Relaxed structures from a DFT study of interstitial O near the interface of amorphous HfO2 on amorphous InGa3Zn2O8

They can include metastable forms and reference structures, such as a clean host or a free molecule. Learned potentials proposed many of the starting structures, and made any amorphous part.

A periodic cell (Ga30Hf40In10O161Zn20, charge -2), relaxed in HSE06:
261
Lattice="11 0 0 0 11 0 0 0 25.96" pbc="T T T"
O 6.3 8.337 -0.002
Ga 0.846 4.861 0.136
O 2.451 1.377 0.217
Ga 1.787 9.343 0.532
O 4.486 5.75 0.717
O 4.595 10.897 0.675
O 0.45 8.107 0.835
Zn 4.557 1.907 0.947
In 9.627 2.228 0.909
O 10.261 5.851 0.913
O 3.428 8.452 0.905
O 7.599 9.924 1.384
Zn 7.068 0.803 1.734
O 1.804 5.481 1.653
O 7.184 5.784 1.698
Zn 7.069 7.914 1.762
In 9.711 9.808 1.774
O 1.075 10.463 1.867
Ga 1.733 1.251 1.97
Zn 5.633 4.562 2.024
O 6.2 2.643 2.105
Ga 4.537 9.753 2.119
O 0.661 2.794 2.225
Ga 0.494 6.767 2.237
O 9.007 7.732 2.337
O 9.292 0.82 2.448
In 3.445 6.767 2.404
O 3.35 2.071 2.509
O 9.06 3.663 2.515
Ga 8.922 5.572 2.467
Zn 2.626 3.853 2.694
O 5.209 8.043 2.872
O 5.785 0.019 3.13
O 1.705 7.857 3.109
O 4.211 4.946 3.376
Zn 7.556 2.954 3.487
O 10.621 5.702 3.484
O 3.34 10.141 3.462
Ga 0.091 3.908 3.673
Ga 1.493 9.675 3.709
Zn 4.143 0.933 3.886
O 10.314 9.592 3.901
O 1.209 0.656 4.141
O 8.232 5.979 4.279
In 10.13 0.754 4.421
O 1.831 4.2 4.509
In 9.069 7.903 4.458
Ga 6.83 10.56 4.53
Ga 5.427 7.815 4.71
O 7.108 8.784 4.712
O 3.438 6.868 4.91
O 8.117 0.821 5.016
O 10.275 2.889 4.978
O 6.673 3.501 5.079
Ga 3.37 5.022 5.134
O 3.733 1.837 5.475
Ga 7.24 5.153 5.528
O 1.587 9.247 5.577
O 5.907 6.381 5.713
O 5.932 0.155 6.029
In 1.89 1.16 6.051
Ga 2.752 8.009 6.141
Zn 5.099 2.927 6.172
O 4.579 8.653 6.343
O 9.73 7.87 6.432
O 10.799 0.281 6.591
Ga 10.48 3.374 6.729
Zn 0.009 9.296 6.696
Ga 7.48 1.077 6.772
O 4.042 4.52 6.814
Ga 4.747 10.342 7.125
O 1.054 2.606 7.309
O 10.551 5.11 7.272
O 7.949 5.17 7.263
Zn 5.674 7.198 7.403
O 3.018 10.899 7.411
O 6.345 2.304 7.573
O 9.114 2.322 7.555
Ga 9.135 6.581 7.596
O 2.05 7.41 7.734
O 8.296 10.759 7.866
Ga 9.917 0.645 8.203
O 7.404 7.628 8.239
Zn 0.928 5.87 8.267
In 7.716 3.586 8.664
Ga 4.215 4.655 8.748
O 0.419 9.758 8.685
O 5.75 10.347 8.654
O 4.551 6.633 8.886
Ga 7.45 9.389 8.88
Ga 2.202 10.285 8.935
Zn 1.783 2.639 9.009
Zn 5.477 1.535 9.18
O 3.778 2.87 9.155
O 10.198 6.862 9.195
O 6.029 4.619 9.543
Ga 2.852 7.357 9.466
O 2.37 5.445 9.601
O 3.447 9.136 9.655
O 1.961 0.76 9.963
O 9.909 0.978 10.036
Ga 10.73 8.658 10.025
O 7.191 2.039 10.087
In 6.324 6.622 10.193
O 8.964 9.275 10.153
O 8.876 4.14 10.437
O 6.446 8.81 10.504
O 1.323 7.793 10.62
O 1.126 3.13 10.746
Ga 9.558 5.849 10.669
Ga 4.89 9.885 10.671
O 4.831 0.711 10.776
Ga 8.319 0.929 11.024
Zn 0.494 0.442 11.132
In 3.306 1.991 11.208
O 8.146 6.822 11.178
Ga 1.837 4.782 11.409
Zn 7.233 3.467 11.545
O 3.531 4.013 11.702
O 10.982 5.32 11.682
Ga 7.969 8.78 11.701
O 5.084 6.677 11.867
O 0.115 9.606 11.873
In 10.277 3.151 12.041
O 7.724 10.669 12.217
O 4.578 9.409 12.404
O 8.35 2.103 12.502
Ga 4.71 5.067 12.538
Ga 1.137 8.034 12.507
O 10.968 1.294 12.798
O 2.119 6.32 12.836
O 2.783 0.942 12.912
O 6.214 4.118 12.948
Zn 5.701 8.057 13.208
O 1.268 3.711 13.315
O 10.594 7.403 13.401
O 7.613 8.212 13.382
Zn 10.393 10.435 13.476
Zn 3.474 10.236 13.627
O 9.701 4.222 13.799
Hf 0.259 5.524 13.869
Hf 7.411 0.801 14.104
Hf 1.534 1.925 14.113
O 2.112 8.627 14.06
O 4.319 5.257 14.384
Zn 8.907 7.416 14.574
O 5.717 2.034 14.711
Hf 3.178 6.931 14.733
O 8.948 10.706 14.739
Hf 5.782 4.032 15.034
O 4.912 7.953 14.978
O 0.572 10.889 15.066
O 8.438 2.144 15.339
O 6.137 10.627 15.276
O 1.658 5.676 15.371
O 2.976 2.425 15.495
O 7.368 5.069 15.548
O 3.319 10.586 15.519
O 10.084 5.962 15.604
O 0.298 2.322 15.699
Hf 9.175 4.078 15.82
Hf 9.938 0.894 16.12
Hf 4.605 1.004 16.133
Hf 1.574 9.484 16.148
O 7.938 7.902 16.19
Hf 6.148 8.879 16.472
O 2.669 7.688 16.609
O 10.979 8.153 16.697
O 5.421 3.975 17.003
Hf 1.813 3.051 17.14
O 10.964 4.174 17.087
Hf 0.684 6.251 17.092
O 10.096 10.424 17.5
O 5.947 1.229 17.615
O 5.461 7.218 17.561
O 8.447 4.327 17.693
Hf 6.849 5.668 17.798
Hf 9.123 8.531 17.772
O 3.504 1.935 17.871
O 9.501 1.884 17.88
O 7.474 9.719 17.928
O 4.925 9.751 17.924
O 2.189 10.094 17.866
O 2.171 4.899 18.009
O 1.04 1.778 18.446
Hf 3.627 8.152 18.477
O 8.214 6.887 18.702
Hf 5.276 2.882 18.797
Hf 10.052 3.696 18.919
O 10.728 5.838 18.905
O 1.618 7.599 19.032
Hf 2.679 0.533 19.291
Hf 10.049 0.462 19.259
Hf 6.4 10.977 19.267
O 6.081 4.806 19.392
O 10.089 8.496 19.576
O 3.8 6.513 19.68
O 6.909 2.139 19.794
Hf 1.747 5.7 19.936
O 4.627 0.973 19.964
O 3.265 9.488 20.106
O 0.774 10.826 20.106
O 8.351 10.858 20.142
O 8.83 4.556 20.245
O 0.723 3.951 20.267
O 9.896 2.122 20.446
O 4.185 3.517 20.398
Hf 9.426 6.531 20.466
Hf 0.878 8.857 20.611
O 2.359 1.7 20.984
O 6.137 9.814 20.977
Hf 4.696 5.386 21.194
Hf 7.551 3.333 21.29
O 0.355 6.84 21.294
O 8.07 7.74 21.354
Hf 0.57 2.333 21.54
O 2.604 5.665 21.758
Hf 4.356 9.13 21.909
Hf 8.171 9.696 21.874
Hf 4.154 2.054 21.974
O 6.599 4.98 21.954
O 5.268 7.239 22.046
O 10.266 9.604 21.975
O 2.253 8.488 22.161
O 4.138 0.014 22.529
O 6.164 2.217 22.463
O 9.091 5.694 22.459
O 8.601 2.862 22.936
O 4.229 4.067 22.85
Hf 7.219 6.723 22.953
O 0.584 0.905 23.05
O 0.36 3.487 23.118
Hf 1.571 6.84 23.099
O 7.242 8.734 23.521
O 8.632 10.837 23.56
O 3.103 1.82 23.773
Hf 9.62 4.383 23.898
Hf 10.662 10.344 23.946
O 0.214 8.267 23.977
O 4.298 9.041 24.054
Hf 6.996 2.19 24.375
O 3.07 6.444 24.394
O 5.981 0.349 24.53
O 0.257 5.818 24.49
O 5.766 5.985 24.457
Hf 3.802 0.022 24.604
Hf 1.211 2.092 24.709
Hf 4.075 4.526 24.738
O 8.456 6.469 24.715
O 1.907 10.135 24.865
O 8.056 3.822 25.161
Hf 7.39 10.014 25.184
O 2.266 3.925 25.331
Hf 4.612 7.523 25.313
O 5.328 3.018 25.367
Hf 10.113 7.383 25.381
O 10.78 0.843 25.517
O 10.714 3.446 25.586
O 9.437 9.348 25.569
Zn 7.153 5.414 25.78
O 7.943 1.188 25.921

A periodic cell (Ga30Hf40In10O161Zn20, charge +1, net moment 1 μB), relaxed in HSE06:
261
Lattice="11 0 0 0 11 0 0 0 25.96" pbc="T T T"
Ga 0.87 4.825 0.144
O 6.34 8.464 0.126
O 1.334 1.298 0.394
O 4.29 0.003 0.641
Ga 1.792 9.339 0.559
O 4.519 5.787 0.754
O 0.487 8.052 0.847
O 3.446 8.471 0.914
Zn 4.698 1.914 0.968
O 10.236 5.823 0.953
In 9.641 2.372 1.052
O 7.534 9.975 1.246
Zn 7.162 0.896 1.715
O 1.811 5.434 1.655
O 7.189 5.787 1.709
In 9.814 9.748 1.806
Zn 7.019 7.803 1.87
O 1.009 10.352 1.959
Zn 5.681 4.556 2.099
Ga 4.476 9.784 2.08
O 6.163 2.606 2.162
Ga 1.492 1.234 2.328
O 3.192 2.04 2.282
Ga 0.502 6.702 2.252
O 8.948 7.838 2.341
O 9.213 0.725 2.427
O 0.48 2.837 2.383
In 3.462 6.757 2.448
O 8.854 3.629 2.545
Ga 8.895 5.509 2.531
Zn 2.648 3.851 2.693
O 5.197 8.07 2.884
O 5.762 0.03 3.008
O 1.704 7.794 3.128
O 4.221 4.923 3.381
O 3.295 10.185 3.437
O 10.581 5.696 3.516
Zn 7.515 2.822 3.666
Ga 1.483 9.588 3.745
Zn 4.102 0.992 3.781
Ga 0.147 3.963 3.858
O 10.305 9.598 3.973
O 1.15 0.695 4.146
O 8.176 6.019 4.265
In 10.054 0.732 4.508
O 1.879 4.226 4.514
In 9.027 7.932 4.495
Ga 6.742 10.616 4.491
Ga 5.41 7.858 4.738
O 7.08 8.853 4.679
O 8.003 0.953 4.938
O 3.448 6.88 4.901
O 10.227 2.903 5.036
O 6.559 3.564 5.098
Ga 3.422 5.037 5.165
O 3.66 1.922 5.338
Ga 7.212 5.178 5.55
O 1.601 9.253 5.589
O 5.9 6.425 5.726
O 5.858 0.211 5.981
In 1.886 1.19 6.077
Zn 5.032 2.905 6.213
Ga 2.754 7.997 6.165
O 4.564 8.672 6.344
O 9.724 7.865 6.438
O 10.782 0.282 6.558
Zn 0.011 9.278 6.713
Ga 7.435 1.087 6.781
Ga 10.427 3.372 6.804
O 4.028 4.527 6.839
Ga 4.736 10.353 7.13
O 1.018 2.597 7.335
O 10.541 5.116 7.289
O 7.949 5.162 7.259
Zn 5.664 7.2 7.434
O 3.014 10.949 7.406
O 6.306 2.307 7.577
O 9.063 2.298 7.565
Ga 9.117 6.591 7.622
O 2.029 7.414 7.735
O 8.295 10.735 7.778
Ga 9.899 0.62 8.2
O 7.409 7.627 8.228
Zn 0.91 5.873 8.301
O 5.78 10.38 8.613
In 7.678 3.598 8.683
O 0.403 9.791 8.67
Ga 4.189 4.664 8.789
O 4.537 6.647 8.898
Ga 7.444 9.392 8.859
Ga 2.196 10.312 8.936
Zn 1.768 2.649 9.032
O 3.763 2.865 9.149
Zn 5.467 1.528 9.194
O 10.194 6.88 9.207
Ga 2.844 7.374 9.467
O 6.004 4.632 9.553
O 2.369 5.449 9.607
O 3.458 9.157 9.607
O 1.95 0.769 9.979
O 9.895 0.981 10.025
Ga 10.717 8.682 10.025
O 7.171 2.053 10.096
O 8.943 9.308 10.127
In 6.315 6.627 10.21
O 8.859 4.156 10.439
O 6.424 8.816 10.482
O 1.329 7.822 10.606
Ga 9.55 5.861 10.681
Ga 4.869 9.872 10.691
O 4.822 0.691 10.775
O 1.116 3.14 10.765
Ga 8.304 0.935 11.012
Zn 0.475 0.456 11.137
In 3.316 1.988 11.209
O 8.143 6.85 11.174
Ga 1.84 4.792 11.421
Zn 7.247 3.476 11.572
O 3.537 4.011 11.688
O 10.974 5.324 11.688
Ga 7.949 8.803 11.682
O 0.094 9.606 11.848
O 5.085 6.668 11.883
In 10.284 3.147 12.038
O 7.689 10.685 12.203
O 4.537 9.37 12.405
O 8.373 2.1 12.497
Ga 4.72 5.051 12.536
Ga 1.141 8.042 12.496
O 0.001 1.3 12.825
O 2.112 6.327 12.821
O 2.83 0.957 12.935
O 6.221 4.11 12.98
Zn 5.702 8.05 13.206
O 1.287 3.732 13.331
O 10.598 7.417 13.403
O 7.606 8.244 13.37
Zn 10.398 10.418 13.466
Zn 3.464 10.229 13.633
O 9.713 4.209 13.804
Hf 0.255 5.534 13.863
Hf 7.422 0.803 14.086
Hf 1.579 1.955 14.104
O 2.112 8.624 14.059
O 4.298 5.244 14.378
Zn 8.925 7.469 14.536
O 5.74 2.026 14.721
Hf 3.184 6.931 14.71
O 8.935 10.69 14.722
Hf 5.737 4.019 15.048
O 4.925 7.942 14.984
O 0.541 10.801 15.058
O 8.483 2.143 15.324
O 6.135 10.621 15.279
O 1.663 5.687 15.357
O 3.044 2.454 15.506
O 3.308 10.586 15.532
O 7.325 5.066 15.586
O 10.079 5.96 15.605
O 0.423 2.2 15.762
Hf 9.13 4.102 15.791
Hf 9.953 0.861 16.091
Hf 4.614 0.987 16.117
Hf 1.58 9.464 16.149
O 7.962 7.903 16.168
Hf 6.172 8.866 16.438
O 2.7 7.677 16.603
O 10.998 8.121 16.715
O 5.424 3.961 17.042
O 10.961 4.131 17.046
Hf 0.684 6.213 17.064
Hf 1.836 3.003 17.152
O 10.108 10.396 17.49
O 5.952 1.207 17.623
O 5.485 7.193 17.561
O 8.444 4.292 17.705
Hf 9.141 8.504 17.75
Hf 6.848 5.632 17.806
O 3.502 1.886 17.892
O 9.53 1.85 17.864
O 4.95 9.715 17.936
O 7.494 9.701 17.917
O 2.174 10.083 17.894
O 2.177 4.85 18.006
Hf 3.681 8.096 18.432
O 1.048 1.784 18.558
O 8.244 6.858 18.69
Hf 5.287 2.843 18.799
Hf 10.05 3.667 18.875
O 10.759 5.79 18.9
O 1.663 7.54 19.012
Hf 10.083 0.438 19.227
Hf 6.419 10.94 19.226
Hf 2.685 0.502 19.301
O 6.096 4.766 19.435
O 10.136 8.46 19.567
O 3.838 6.463 19.675
O 6.921 2.098 19.803
Hf 1.786 5.651 19.913
O 4.637 0.937 19.991
O 3.275 9.423 20.102
O 8.386 10.815 20.125
O 8.855 4.538 20.249
O 0.782 10.805 20.159
O 0.73 3.928 20.288
O 9.852 2.102 20.435
O 4.2 3.457 20.427
Hf 9.474 6.507 20.428
Hf 0.963 8.798 20.533
O 6.174 9.763 20.959
O 2.378 1.635 21.078
Hf 4.741 5.334 21.166
Hf 7.605 3.287 21.265
O 0.411 6.811 21.281
O 8.093 7.705 21.336
Hf 0.565 2.303 21.451
O 2.656 5.615 21.755
Hf 4.4 9.06 21.845
Hf 8.178 9.648 21.806
Hf 4.204 2.007 21.967
O 6.63 4.919 21.995
O 5.316 7.189 22.013
O 10.313 9.511 21.974
O 2.288 8.457 22.174
O 6.208 2.167 22.493
O 9.131 5.691 22.459
O 4.198 10.96 22.505
O 4.241 3.991 22.892
Hf 7.247 6.685 22.917
O 8.642 2.844 22.955
O 0.506 0.918 23.1
O 0.409 3.485 23.072
Hf 1.624 6.793 23.066
O 7.242 8.717 23.504
O 8.717 10.789 23.511
Hf 10.731 10.19 23.804
Hf 9.634 4.388 23.881
O 3.144 1.717 23.953
O 0.276 8.195 23.98
O 4.361 8.946 24.022
Hf 7.048 2.22 24.379
O 3.12 6.429 24.431
Hf 1.235 2.211 24.529
O 0.301 5.783 24.521
O 5.809 6.011 24.494
Hf 3.886 10.871 24.529
O 6.034 0.338 24.614
Hf 4.129 4.522 24.748
O 8.482 6.497 24.713
O 1.924 10.163 24.9
O 8.076 3.856 25.149
Hf 7.497 10.022 25.064
O 5.393 3.042 25.405
O 2.327 3.855 25.37
Hf 10.154 7.347 25.398
Hf 4.644 7.484 25.357
O 10.719 3.43 25.561
O 9.545 9.385 25.559
Zn 7.206 5.431 25.797
O 0.03 0.883 25.851
O 8.091 1.222 25.898

A periodic cell (Ga30Hf40In10O161Zn20, charge -1, net moment 1 μB), relaxed in HSE06:
261
Lattice="11 0 0 0 11 0 0 0 25.96" pbc="T T T"
O 6.287 8.378 0.008
Ga 0.872 4.839 0.145
O 1.743 1.36 0.415
Ga 1.782 9.364 0.548
O 4.491 5.762 0.732
O 4.354 10.996 0.654
O 0.575 7.992 0.763
O 10.255 5.824 0.931
O 3.442 8.482 0.909
Zn 4.71 1.918 1.006
In 9.64 2.34 0.994
O 7.638 9.934 1.378
O 1.813 5.46 1.667
O 7.181 5.852 1.702
Zn 7.188 0.822 1.763
Zn 7.078 7.952 1.778
In 9.736 9.83 1.81
O 0.948 10.365 1.924
O 6.195 2.645 2.149
Zn 5.671 4.598 2.068
Ga 4.477 9.785 2.084
Ga 0.483 6.745 2.232
Ga 1.548 1.265 2.257
O 9.059 7.772 2.346
O 3.277 2.08 2.385
O 0.553 2.879 2.358
In 3.442 6.782 2.417
O 9.288 0.853 2.47
O 8.923 3.689 2.513
Ga 8.905 5.577 2.495
Zn 2.635 3.873 2.691
O 5.184 8.085 2.877
O 5.752 0.035 3.058
O 1.683 7.827 3.132
O 4.223 4.962 3.385
O 3.269 10.201 3.415
O 10.597 5.729 3.518
Zn 7.537 2.918 3.581
Ga 1.452 9.626 3.717
Zn 4.114 0.985 3.815
Ga 0.137 3.988 3.809
O 10.283 9.638 3.988
O 1.17 0.717 4.119
O 8.195 6.018 4.28
In 10.076 0.789 4.477
O 1.872 4.232 4.54
In 9.052 7.929 4.475
Ga 6.771 10.598 4.501
Ga 5.417 7.846 4.711
O 7.091 8.831 4.693
O 3.439 6.902 4.908
O 8.036 0.907 4.975
O 10.239 2.936 5.025
O 6.619 3.544 5.107
Ga 3.411 5.059 5.152
O 3.695 1.886 5.402
Ga 7.221 5.183 5.544
O 1.593 9.289 5.581
O 5.891 6.416 5.72
O 5.884 0.192 6.001
In 1.884 1.195 6.059
Ga 2.746 8.031 6.148
Zn 5.061 2.928 6.191
O 4.566 8.681 6.345
O 9.724 7.882 6.441
O 10.793 0.314 6.571
Zn 10.993 9.315 6.682
Ga 7.442 1.09 6.771
Ga 10.449 3.393 6.784
O 4.041 4.538 6.831
Ga 4.734 10.362 7.129
O 1.037 2.622 7.323
O 10.54 5.132 7.296
O 7.943 5.183 7.269
Zn 5.66 7.223 7.413
O 3.011 10.947 7.411
O 6.318 2.313 7.58
O 9.087 2.327 7.573
Ga 9.12 6.604 7.613
O 2.038 7.434 7.732
O 8.294 10.761 7.816
Ga 9.904 0.65 8.202
O 7.4 7.644 8.233
Zn 0.919 5.896 8.283
O 5.762 10.38 8.634
In 7.69 3.603 8.675
O 0.401 9.793 8.672
Ga 4.201 4.673 8.767
O 4.542 6.657 8.891
Ga 7.442 9.407 8.867
Ga 2.19 10.313 8.931
Zn 1.776 2.656 9.022
Zn 5.466 1.545 9.191
O 3.768 2.881 9.155
O 10.191 6.89 9.207
O 6.01 4.638 9.548
Ga 2.847 7.383 9.463
O 2.368 5.463 9.602
O 3.449 9.165 9.627
O 1.95 0.776 9.972
O 9.898 0.991 10.033
Ga 10.718 8.685 10.021
O 7.177 2.058 10.095
O 8.946 9.309 10.138
In 6.316 6.638 10.197
O 8.863 4.159 10.44
O 6.429 8.826 10.491
O 1.325 7.824 10.608
Ga 9.55 5.866 10.677
Ga 4.875 9.893 10.68
O 4.821 0.715 10.779
O 1.121 3.149 10.757
Ga 8.308 0.943 11.02
Zn 0.48 0.455 11.135
In 3.304 2.002 11.212
O 8.14 6.849 11.172
Ga 1.837 4.803 11.412
Zn 7.243 3.481 11.565
O 3.529 4.024 11.696
O 10.974 5.331 11.684
Ga 7.954 8.804 11.69
O 5.085 6.68 11.874
O 0.095 9.613 11.857
In 10.282 3.155 12.041
O 7.699 10.688 12.21
O 4.554 9.398 12.402
O 8.363 2.109 12.501
Ga 4.714 5.067 12.537
Ga 1.134 8.045 12.497
O 10.983 1.302 12.811
O 2.11 6.329 12.822
O 2.801 0.954 12.921
O 6.21 4.115 12.965
Zn 5.7 8.063 13.207
O 1.269 3.724 13.329
O 10.591 7.417 13.399
O 7.608 8.237 13.373
Zn 10.393 10.434 13.473
Zn 3.467 10.238 13.631
O 9.7 4.222 13.798
Hf 0.251 5.535 13.866
Hf 7.413 0.806 14.1
Hf 1.555 1.942 14.114
O 2.11 8.631 14.052
O 4.301 5.257 14.379
Zn 8.915 7.455 14.556
O 5.726 2.031 14.718
Hf 3.176 6.939 14.719
O 8.939 10.701 14.732
Hf 5.745 4.026 15.045
O 4.913 7.954 14.977
O 0.555 10.847 15.059
O 8.461 2.147 15.333
O 6.135 10.626 15.277
O 1.653 5.691 15.361
O 3.01 2.445 15.5
O 3.31 10.591 15.522
O 7.333 5.07 15.562
O 10.072 5.967 15.6
O 0.366 2.255 15.739
Hf 9.14 4.099 15.804
Hf 9.942 0.879 16.112
Hf 4.608 0.997 16.132
O 7.946 7.908 16.177
Hf 1.572 9.477 16.15
Hf 6.154 8.875 16.458
O 2.68 7.688 16.601
O 10.983 8.139 16.702
O 5.414 3.959 17.021
O 10.953 4.154 17.06
Hf 0.677 6.234 17.08
Hf 1.82 3.028 17.151
O 10.098 10.41 17.498
O 5.95 1.213 17.622
O 5.465 7.203 17.554
O 8.434 4.307 17.693
Hf 6.838 5.65 17.805
Hf 9.126 8.517 17.764
O 3.502 1.909 17.883
O 9.508 1.863 17.878
O 4.93 9.73 17.923
O 7.479 9.708 17.927
O 2.177 10.098 17.873
O 2.167 4.88 18.003
O 1.042 1.786 18.504
Hf 3.646 8.123 18.454
O 8.217 6.87 18.693
Hf 5.281 2.855 18.805
Hf 10.043 3.678 18.896
O 10.729 5.814 18.895
O 1.631 7.57 19.015
Hf 10.058 0.445 19.253
Hf 2.681 0.517 19.302
Hf 6.41 10.956 19.26
O 6.066 4.793 19.407
O 10.104 8.473 19.569
O 3.811 6.491 19.681
O 6.915 2.115 19.805
Hf 1.757 5.678 19.924
O 4.633 0.948 19.975
O 3.266 9.455 20.093
O 0.777 10.811 20.125
O 8.364 10.835 20.145
O 8.825 4.537 20.237
O 0.719 3.94 20.265
O 9.869 2.111 20.444
O 4.201 3.47 20.423
Hf 9.44 6.509 20.448
Hf 0.908 8.825 20.578
O 2.373 1.671 21.033
O 6.157 9.772 20.964
Hf 4.713 5.347 21.182
Hf 7.581 3.294 21.299
O 0.376 6.814 21.281
O 8.082 7.716 21.346
Hf 0.565 2.32 21.498
O 2.624 5.622 21.749
Hf 4.379 9.072 21.861
Hf 8.184 9.664 21.863
Hf 4.176 2.021 21.993
O 6.608 4.931 21.974
O 5.3 7.199 22.02
O 10.284 9.562 21.97
O 2.271 8.454 22.148
O 9.104 5.673 22.444
O 6.185 2.169 22.489
O 4.183 10.971 22.498
O 4.225 4.008 22.875
Hf 7.237 6.693 22.94
O 0.568 0.891 23.032
O 8.615 2.844 22.966
O 0.361 3.472 23.096
Hf 1.599 6.802 23.084
O 7.275 8.704 23.527
O 8.679 10.799 23.562
O 3.14 1.728 23.91
Hf 9.617 4.393 23.906
Hf 10.706 10.27 23.89
O 0.247 8.228 23.954
O 4.317 8.957 24.004
Hf 7.032 2.186 24.399
O 3.093 6.405 24.395
O 0.288 5.785 24.494
O 5.789 5.975 24.471
Hf 3.875 10.899 24.538
O 6.019 0.303 24.6
Hf 1.186 2.125 24.622
O 8.495 6.439 24.703
Hf 4.099 4.505 24.751
O 1.927 10.156 24.881
O 8.058 3.832 25.17
Hf 7.462 9.987 25.178
Hf 4.629 7.484 25.336
O 5.366 3.014 25.394
O 2.298 3.868 25.355
Hf 10.157 7.36 25.385
O 10.776 0.833 25.525
O 10.715 3.446 25.577
O 9.51 9.328 25.579
Zn 7.183 5.428 25.798
O 8.013 1.212 25.932
